Computed values

r²SCAN+rVV10 run on rhombohedral Cs3Y3PuSe8 (space group R-3m) finished: ΔHf = -1.94 eV atom⁻¹
HSE06 run on orthorhombic Ni2Te2BrCl (space group Pmm2) finished: calculated band-gap energy = 0.00 eV
r²SCAN+rVV10 run on C10H15LiO2S (space group P-1) finished: me* (DOS) = 9.6 mₑ, effective density of states at the conduction band edge at 300 K = 7.4e+20 per cm³, energy difference between the first and second conduction bands = 0.13 eV, hole mass = 41 mₑ, hole density-of-states effective mass = 18 mₑ, effective density of states at the valence band edge at 300 K = 1.9e+21 per cm³
r²SCAN+rVV10 run on orthorhombic EuAl2Se4 (space group Cccm) finished: spontaneous magnetization = 0.45 T
r²SCAN+rVV10 run on 1T-SiTe2 finished: average QTAIM charge of Si = 0.74 e, average QTAIM charge of Te = -0.37 e
r2SCAN run on monoclinic CuCrHfS4 (space group P2/m) finished: sulfur 3p band centre (filled states only, valence band top at zero) = -3.54 eV
HSE06 run on orthorhombic Na5TaS4Br2 (space group Amm2) finished: calculated Eg^dir = 3.65 eV, calculated electronic band gap Eg with SOC included = 3.62 eV, calculated minimum direct band gap with spin-orbit coupling = 3.65 eV
r2SCAN run on tetragonal Fe2MnGa (space group I4/mmm) finished: Ga 4p orbital occupancy per atom = 2.8, normalized first moment of the occupied Ga 4p projected density of states about EF = -3.77 eV
r²SCAN+rVV10 run on tetragonal CsTl2ZnBr5 (space group I4/mcm) finished: me* (DOS) = 0.95 mₑ, effective density of states at the conduction band edge at 300 K = 2.3e+19 per cm³, energy difference between the first and second conduction bands = 0.04 eV, hole mass = 1.6 mₑ, hole density-of-states effective mass = 5.6 mₑ, effective density of states at the valence band edge at 300 K = 3.3e+20 per cm³
r2SCAN run on tetragonal GdBi2O4Cl (space group P4/mmm) finished: average atomic basin volume of gadolinium from Bader analysis = 13.9 Å^3, average atomic basin volume of bismuth from Bader analysis = 20.1 Å^3, average atomic basin volume of oxygen from Bader analysis = 13.3 Å^3, average atomic basin volume of chlorine from Bader analysis = 28.7 Å^3
r²SCAN+rVV10 run on triclinic C6H14Cl3N2NaO8 (space group P-1) finished: average QTAIM charge of Na = 0.90 e, average QTAIM charge of C = 0.67 e, average QTAIM charge of O = -1.27 e, average QTAIM charge of N = -1.31 e, average QTAIM charge of H = 0.61 e, average QTAIM charge of Cl = -0.21 e
r²SCAN+U+rVV10 shifted to the HSE06 gap run on monoclinic MoBr2Cl2 (space group C2/m) finished: n∞ = 2.36, optical permittivity ε_opt = 5.56, index of refraction n for 589 nm light = 3.23, birefringence in the long-wavelength limit = 0.375, birefringence at 589 nm = 1.635, photon energy at which the direct absorption coefficient reaches 1 μm⁻¹ = 1.42 eV
r2SCAN run on tetragonal WNi9Al2 (space group P4/mmm) finished: Ni–Al nearest-neighbor distance = 2.46 Å, distance between nearest nickel atoms = 2.50 Å, W–Ni nearest-neighbor distance = 2.51 Å
r2SCAN run on orthorhombic Y2Pd5Au (space group Pbam) finished: ρλ figure of merit along the worst transport axis = 30.5 ×10⁻¹⁶ Ω m²
r2SCAN run on tetragonal Mg2Pt9Cu (space group P4/mmm) finished: cell volume per atom = 14.9 Å3/atom
r2SCAN run on hexagonal YNb6Sn6 (space group P6/mmm) finished: average QTAIM charge of Y = 1.60 e, average QTAIM charge of Nb = 0.48 e, average QTAIM charge of Sn = -0.75 e
r2SCAN run on trigonal La3MgAl2 (space group P-3m1) finished: small-sphere absorption in water over the 400–700 nm range = 14 μm²/μm³, small-sphere absorption in water over the 700–1350 nm range = 3.6 μm²/μm³
r2SCAN run on monoclinic Ba2In2Ge2As (space group C2/m) finished: ε2^inter(0.5 eV) = 10, ε2^inter(0.75 eV) = 8.7, ε2^inter(1 eV) = 11, ε2^inter(1.25 eV) = 13, ε2^inter(1.5 eV) = 17, ε2^inter(2 eV) = 19
r²SCAN+rVV10 run on orthorhombic Eu5Cd2Sb5F (space group Cmcm) finished: ωp = 1.46 eV, Fermi-surface rms average of vF = 2.66 ×10⁵ m/s, product of electrical resistivity ρ and carrier mean free path λ = 82.3 ×10⁻¹⁶ Ω m², ħω_p,min = 0.59 eV, maximum Drude plasma frequency = 2.08 eV, product of resistivity and electron mean free path along the most favourable axis = 60.5 ×10⁻¹⁶ Ω m²
r2SCAN run on monoclinic Ca2LuRuO6 (space group P21/c) finished: average QTAIM charge of Ca = 1.60 e, average QTAIM charge of Lu = 2.17 e, average QTAIM charge of Ru = 2.15 e, average QTAIM charge of O = -1.25 e
r²SCAN+rVV10 shifted to the HSE06 gap run on monoclinic TlBr5 (space group Cm) finished: calculated onset–gap separation (E_onset − E_gap) = 0.32 eV, photon energy at which the direct absorption coefficient reaches 10 μm⁻¹ = 3.37 eV, α_dir(589 nm) = 0.00 per μm, ideal solar cell efficiency for a 0.5 μm thick absorber with direct absorption only = 5.5 %
r2SCAN run on LaNb2Ru2 (space group I4/mmm) finished: average atomic basin volume of lanthanum from Bader analysis = 22.3 Å^3, average atomic basin volume of niobium from Bader analysis = 16.4 Å^3, average atomic basin volume of ruthenium from Bader analysis = 24.5 Å^3
r2SCAN run on tetragonal La5Ru2Au (space group I4/mcm) finished: small-sphere absorption in water over the 400–700 nm range = 15 μm²/μm³, small-sphere absorption in water over the 700–1350 nm range = 4.3 μm²/μm³
r2SCAN run on hexagonal Hf4ZnGeC2 (space group P-6m2) finished: average QTAIM charge of Hf = 1.68 e, average QTAIM charge of Zn = -1.07 e, average QTAIM charge of Ge = -1.16 e, average QTAIM charge of C = -2.25 e
r²SCAN+U+rVV10 run on RbWBr6 (space group C2/c) finished: Rb 4p orbital occupancy per atom = 6.0, rubidium 4p band centre (filled states only, valence band top at zero) = -9.79 eV, W 5d orbital occupancy per atom = 4.3, Br 4p orbital occupancy per atom = 5.3, bromine 4p band centre (filled states only, valence band top at zero) = -2.11 eV
r2SCAN run on orthorhombic BaMgAgAl2 (space group Imm2) finished: unsigned quadrupole coupling constant (QCC) of Mg = 2.58 MHz, frequency of the uppermost Mg NQR line = 0.771 MHz, main component Vzz of the EFG tensor at Ag = 9.47 ×10²¹ V/m², EFG asymmetry (Ag) = 0.11
r²SCAN+rVV10 run on trigonal Bi2SbTe3 (space group P-3m1) finished: normalized first moment of the occupied Sb 5p projected density of states about EF = -3.09 eV, Te 5s orbital occupancy per atom = 1.9, normalized first moment of the occupied Te 5s projected density of states about EF = -11.53 eV, Te 5p orbital occupancy per atom = 4.3, normalized first moment of the occupied Te 5p projected density of states about EF = -3.07 eV
HSE06 run on Cr2Ta2O11 (space group R-3m) finished: calculated band-gap energy = 3.18 eV
r2SCAN run on tetragonal SrPdCuGa2 (space group P4/nmm) finished: cell volume per atom = 19.1 Å3/atom
r2SCAN run on La2CoRu2 (space group Immm) finished: Co–Ru nearest-neighbor distance = 2.47 Å, La–Ru nearest-neighbor distance = 3.05 Å
r²SCAN+rVV10 run on orthorhombic Na2HgTe2 (space group Ibam) finished: Hg 5d orbital occupancy per atom = 10, mercury 5d band centre (filled states only, valence band top at zero) = -6.93 eV, Te 5s orbital occupancy per atom = 1.9, tellurium 5s band centre (filled states only, valence band top at zero) = -10.50 eV, Te 5p orbital occupancy per atom = 5.0, tellurium 5p band centre (filled states only, valence band top at zero) = -1.59 eV
r²SCAN shifted to the HSE06 gap run on rhombohedral Rb4TlY3O8 (space group R-3m) finished: photon energy at which the direct absorption coefficient reaches 1 μm⁻¹ = 3.36 eV, calculated onset–gap separation (E_onset − E_gap) = 0.47 eV, photon energy at which the direct absorption coefficient reaches 10 μm⁻¹ = 4.01 eV, α_dir(589 nm) = 0.00 per μm, ideal solar cell efficiency for a 0.5 μm thick absorber with direct absorption only = 1.6 %